DFT results

Task: estimate the HSE06 result for a C dopant on an O site next to an Y dopant on a Hf site in baddeleyite-type HfO₂ (charge +2, spin 1/2, on the O site with 3 Hf at a mean 2.08 Å, about C1 symmetry, nucleus: Y with 6 O at 2.14 to 2.29 Å and 1 C at 2.66 Å, part of the defect, 2.66 Å from the atom with the most spin) (remark: the isotropic part lacks core polarization).
Answer: yttrium-89 principal hyperfine coupling closest to zero 1.40 MHz, intermediate-magnitude principal component of A(⁸⁹Y) 1.86 MHz and largest-magnitude principal component of A(⁸⁹Y) 2.25 MHz

Task: estimate the HSE06 result for a N dopant on an O site next to an Y dopant on a Zr site in baddeleyite (ZrO₂) (charge +1, spin 1/2, on the O site with 3 Zr at a mean 2.09 Å, about C1 symmetry, nucleus: Y with 6 O at 2.17 to 2.32 Å and 1 N at 3.02 Å, part of the defect, 3.02 Å from the atom with the most spin) (remark: the isotropic part lacks core polarization).
Answer: yttrium-89 principal hyperfine coupling closest to zero -0.08 MHz, intermediate-magnitude principal component of A(⁸⁹Y) 0.17 MHz and largest-magnitude principal component of A(⁸⁹Y) 0.18 MHz

Q: What does HSE06 give for Ca on Al's site next to Y on Al's site in α-Al2O3 [R-3c] (charge 0, spin 1/2, about C1 symmetry, nucleus: Y with 8 O at 2.07 to 3.00 Å, part of the defect, 4.13 Å from the atom with the most spin) (remark: the isotropic part lacks core polarization)?
A: The yttrium-89 principal hyperfine coupling closest to zero is -7.59 MHz, the intermediate-magnitude principal component of A(⁸⁹Y) is -7.69 MHz and the largest-magnitude principal component of A(⁸⁹Y) is -20.2 MHz.

Q: What does HSE06 give for an Al dopant on an Y site next to a Hf dopant on an Y site in bixbyite Y₂O₃ (charge 0, spin 1/2, on the Y site with 6 O at a mean 2.28 Å and the Y site with 6 O at a mean 2.28 Å, about C1 symmetry, nucleus: Y with 6 O at 2.30 to 2.36 Å, 3.77 Å from the atom with the most spin) (remark: hardly checked against measurements for such a metal; the orbital term is left out, and may be large; the isotropic part lacks core polarization)?
A: The yttrium-89 principal hyperfine coupling closest to zero is -30.3 MHz, the intermediate-magnitude principal component of A(⁸⁹Y) is -31.3 MHz and the largest-magnitude principal component of A(⁸⁹Y) is -40.8 MHz.